First-principles data

crystal & case & method & remark & result \\
\hline
hydroxylated (101) face of α-cristobalite SiO$_2$ with 4.9 OH nm⁻² present as single silanols & band of the bend of CH bonded to two C and Hf (mixed with the rock of CH3 bonded to N; the 3rd highest in wavenumber of 6 such; 2 modes per cell) at the reacting site after the step O-H* + HfCp(NMe2)3 → O-Hf(C5H5)(NMe2)2* + HNMe2, 1.6 nm² surface cell & r2SCAN+rVV10 & such values missed their lab check in r2SCAN+rVV10; the product may have lower forms & intensity-weighted ⟨ν̃_harm⟩ 1086 cm-1 \\
otherwise H-covered Si(110) & band of the symmetric stretch of H bonded to two Si (one mode per cell) at the reacting site after the step Si2H5* → SiH* + SiH4(g) (at two bonded surface atoms (Si-Si2H5 and Si-H)), 1.3 nm² cell & rev-vdW-DF2 & the product may have lower forms & ν̃_harm 890 cm-1 \\